First-principles data

At the DFT (PBEsol) level, VMn2Si (space group #123) ((001) in-plane biaxial strain of -1.5%) shows an a of 3.858 Å, a lattice constant c of 2.908 Å, a crystallographic density Dx of 7.247 g/cm³, a mean NN distance of 2.416 Å, a shortest Mn–X distance (X in the first shell) of 2.416 Å and a first-shell Mn bond distance (max.) of 2.416 Å.

At the DFT (r2SCAN) level, ordered ZnS0.5Se0.5 (space group #6) shows an a of 6.767 Å, a cell length b of 3.902 Å, a lattice constant c of 12.79 Å, a crystallographic density Dx of 4.756 g/cm³, a mean NN distance of 2.363 Å and a ∠(a, c) of the conventional cell of 90.01 deg.

At the DFT (PBEsol) level, Pd6CoAl2 (space group #69) shows an a of 3.986 Å, a cell length b of 10.41 Å, a lattice constant c of 12.03 Å, a crystallographic density Dx of 10.00 g/cm³, a mean NN distance of 2.537 Å and a shortest Al–X distance (X in the first shell) of 2.515 Å.

At the DFT (PBEsol) level, Ti5In3 (space group #65) shows an a of 8.349 Å, a cell length b of 8.404 Å, a lattice constant c of 4.108 Å, a crystallographic density Dx of 6.726 g/cm³ and a mean NN distance of 2.883 Å.